DFT results

DFT-r2SCAN gives Li₃B₂C₆ (Fmm2) a minimum over directions of the r2SCAN phonon-limited resistivity ρ at 300 K of 5.42 μΩ-cm, a resistivity anisotropy ρ_max/ρ_min (r2SCAN) of 2.70, a r2SCAN electron-phonon resistivity at 77 K in the Ziman approximation of 0.32 μΩ-cm, a r2SCAN relative temperature coefficient of the electron-phonon resistivity, d(ln ρ)/dT, at 300 K of 0.610 % per K, a Drude momentum relaxation time at T = 300 K calculated with r²SCAN of 28.4 fs and a ħω_p (r²SCAN) of 4.62 eV.
Boltzmann equation in r2SCAN predicts that Cs2TlGaTe4 (C2) (temperature: 300) has an average phonon linewidth-to-frequency ratio at 300 K from the Boltzmann transport equation with r2SCAN of 11.57 %.
DFT-r2SCAN gives Li₂CuSi (F4̄3m) an E_form of -0.28 eV per atom.
DFT-r2SCAN gives Zr2Nb3MoB12 (P6/mmm) an E_form of -0.78 eV per atom.
r2SCAN+rVV10 gives RuSbAs (P2₁/c) a bulk elastic modulus of 146 GPa.
DFT-r2SCAN gives Mg₇Be₅Si₆O₂₄ (P1) a mean linear thermal expansion coefficient at 300 K within the full quasi-harmonic approximation (r2SCAN) of 2.1 ppm/°C, a fraction of the positive contribution to thermal expansion canceled by modes with negative Grüneisen parameters at 300 K (r2SCAN) of 38 % and a thermoelastic relaxation strength at 300 K (r2SCAN) of 0.69 parts per thousand.
DFT-r2SCAN gives lanthanum disilicide (P4₂/mmc) a modulus of rigidity (G) of 37 GPa and an E of 97 GPa.
DFT-HSE06 predicts that In₂Ga₅Sb₃Te₆ (F222) has a computed band gap of 0.88 eV.
DFT-r2SCAN predicts that Mg2TiB6 (P6/mmm) has an E_form of -0.47 eV per atom.
DFT-r2SCAN gives Cu₅Si₃ (Pbam) a mean atomic volume of 12.1 Å3/atom.
DFT-r2SCAN gives YAlN₂ (P3₁21) a magnetic moment of 0.00 Bohr magnetons per atom.
DFT-r2SCAN gives CuPdAl₂O₄ (R3̄m) a crystal density of 5.90 g/cm^3, a formation energy with respect to competing phases of 5 meV atom⁻¹, a cohesive energy of the solid of 5.57 eV per atom and a DOS at EF of 0.06 per eV per atom.